Calculated properties

clean monoclinic HfO2(-111) surface, one impact of a neutral 25 eV He atom, 0° off-normal, 0 K slab, initial line of flight 0.80 Å from O (z = 1.2 Å) and 1.59 Å from Hf (z = 1.2 Å), depth z positive into the slab from the outermost host atom
functional: r2SCAN molecular dynamics
remark: the total energy wasn't well conserved; one trajectory, not a mean
change in potential energy ΔU at t = 319.2 fs: 9.88 eV

bare silicon (100) with p(2×2) dimer buckling, one impact of a neutral 25 eV F atom, perpendicular incidence, nominal impact point 0.1 Å from the topmost Si, incidence axis 0.10 Å from Si in the top layer and 1.82 Å from Si 1.4 Å below that layer, Ts = 0 K, depth zero at the host's topmost atom and increasing into the bulk
functional: r2SCAN molecular dynamics
remark: the pseudopotentials make the closest collision's repulsion too low; one trajectory, not a mean
change in potential energy ΔU at t = 0.6 fs: -0.95 eV
change in potential energy ΔU at t = 4.4 fs: -1.67 eV
change in potential energy ΔU at t = 8.2 fs: -3.58 eV
change in potential energy ΔU at t = 11.8 fs: -4.09 eV
change in potential energy ΔU at t = 21.2 fs: -3.08 eV
change in potential energy ΔU at t = 39.8 fs: 8.24 eV